First-principles data

DD-r2SCANH gives Al4 As3 P1 [R3m] (+1% (0001) biaxial strain) a calculated band gap of 2.2 eV. vdW-DF predicts that Ag1 Sn2 [Fm-3m] has a lowest optical phonon at the zone centre (negative if imaginary) of 73.14 cm⁻¹. PET-OMAD-S (machine-learned potential) predicts that rutile-type iridium oxide (uniaxial strain ε = +2% along [100]) has a lowest optical phonon at the zone centre (negative if imaginary) of 150.7 cm⁻¹. DFT-PBEsol gives Ge1 Ir1 Si1 [Pmn2₁] a volume of 16 Å³/atom. SevenNet-l3i5 (machine-learned potential) gives Ca1 In2 O1 S3 [Cm] a bulk modulus of 52 GPa. r2SCAN+D3(BJ) predicts that RbCaSbI6 [P312] (remark: doubtful: it includes the strain energy of another functional's geometry) has an energy of formation of -1.4 eV/atom. DFT-r2SCAN predicts that As1 Bi1 Lu2 O8 [C2] has a shortest distance from As to its first shell of neighbours of 1.706 Å and a longest distance from As to its first shell of neighbours of 1.720 Å. TASK gives InAl3P3Sb [P3m1] a mean electron mass of 0.36 m_e.